Simulation summary

At the DD-RSH-CAM level, a carbon interstitial defect (C(i)) in α-AlF3 (remark: the guest may have taken a host atom's site) shows a nearest-neighbour C–F distance, charge state +4 of 1.28 angstrom.
According to DD-RSH-CAM, carbon on the calcium site (C(Ca)) in cubic CaF2 (remark: this charge state isn't settled) has a nearest-neighbour C–F distance, charge state +2 of 1.27 angstrom, a Δr(C) from the lattice site, q = +2 of 0.77 angstrom, a nearest-neighbour C–F distance, charge state 0 of 1.28 angstrom, a Δr(C) from the lattice site, q = 0 of 1.26 angstrom, a nearest-neighbour C–F distance, charge state -1 of 1.27 angstrom and a Δr(C) from the lattice site, q = -1 of 1.47 angstrom.